[transition-state theory on rev-vdW-DF2//r²SCAN+rVV10] α-quartz SiO2(0001) with 9.7 geminal silanols per nm², reaction O-H* + InMe3 → O-InMe2* + CH4 (first ligand exchange), 1.44 nm² cell (remark: r2SCAN+rVV10 missed its lab check on barriers): log10 of the rate of crossing the barrier in s⁻¹ (from the gas at 1 Torr, per free site, 100 °C) = 1.7, log10 of the rate of crossing the barrier in s⁻¹ (from the gas at 1 Torr, per free site, 200 °C) = 1.3, log10 of the rate of crossing the barrier in s⁻¹ (from the gas at 1 Torr, per free site, 300 °C) = 1.1, log10 of the rate of crossing the barrier in s⁻¹ (from the gas at 1 Torr, per free site, 400 °C) = 1.0, log10 of the rate constant of crossing the barrier in s⁻¹ (from the adsorbed state, 100 °C) = 7.1, log10 of the rate constant of crossing the barrier in s⁻¹ (from the adsorbed state, 200 °C) = 8.2
[transition-state theory on HSE06-D3(BJ)//r²SCAN+rVV10 with a ωB97M-V cluster correction] (0001) surface of β-Si3N4 covered with NH2 (6.0 nm⁻²) and NH (6.0 nm⁻²), reaction N-H* + ZnMe2 → N-ZnMe* + CH4 (first ligand exchange), calculated in a cell of 1.50 square nanometers (remark: r2SCAN+rVV10 missed its lab check on barriers): log10 of the rate of crossing the barrier in s⁻¹ (from the gas at 1 Torr, per free site, 100 °C) = -10.0, log10 of the rate of crossing the barrier in s⁻¹ (from the gas at 1 Torr, per free site, 200 °C) = -7.6, log10 of the rate of crossing the barrier in s⁻¹ (from the gas at 1 Torr, per free site, 300 °C) = -6.1, log10 of the rate of crossing the barrier in s⁻¹ (from the gas at 1 Torr, per free site, 400 °C) = -5.0, log10 of the rate constant of crossing the barrier in s⁻¹ (from the adsorbed state, 100 °C) = -6.2, log10 of the rate constant of crossing the barrier in s⁻¹ (from the adsorbed state, 200 °C) = -2.3
[transition-state theory on r²SCAN+rVV10] Si(110), with one H on each top Si atom, etch step (*Si)(*SiH)Si(OH)2 + HF(g) → (*SiH)SiF(OH)2 + *SiH (HF breaking the Si-Si back bond; once the site has reacted with 1 H2O), 1.25 nm² cell (remark: this method missed its lab check on barriers): log10 of the rate of crossing the barrier in s⁻¹ (from the gas at 1 Torr, per free site, 25 °C) = -13.0, log10 of the rate of crossing the barrier in s⁻¹ (from the gas at 1 Torr, per free site, 250 °C) = -6.0, log10 of the rate of crossing the barrier in s⁻¹ (from the gas at 1 Torr, per free site, 600 °C) = -2.3, log10 of the rate constant of crossing the barrier in s⁻¹ (from the adsorbed state, 25 °C) = -11.8, log10 of the rate constant of crossing the barrier in s⁻¹ (from the adsorbed state, 250 °C) = -1.1, log10 of the rate constant of crossing the barrier in s⁻¹ (from the adsorbed state, 600 °C) = 4.6
[transition-state theory on HSE06-D3(BJ)//r²SCAN+rVV10 with a ωB97M-V cluster correction] H-Ge(110) surface with each top Ge atom singly terminated, etch step (*Ge)(*GeH)2Ge(NH2) + H2O(g) → (*Ge)(*GeH)Ge(NH2)(OH) + *GeH2 (H2O breaking the Ge-Ge chain bond), computational cell spanning 1.36 nm² in the surface plane (remark: r2SCAN+rVV10 missed its lab check on barriers): log10 of the rate of crossing the barrier in s⁻¹ (from the gas at 1 Torr, per free site, 25 °C) = -32.0, log10 of the rate of crossing the barrier in s⁻¹ (from the gas at 1 Torr, per free site, 250 °C) = -17.6, log10 of the rate of crossing the barrier in s⁻¹ (from the gas at 1 Torr, per free site, 600 °C) = -9.9, log10 of the rate constant of crossing the barrier in s⁻¹ (from the adsorbed state, 25 °C) = -27.5, log10 of the rate constant of crossing the barrier in s⁻¹ (from the adsorbed state, 250 °C) = -11.2, log10 of the rate constant of crossing the barrier in s⁻¹ (from the adsorbed state, 600 °C) = -2.5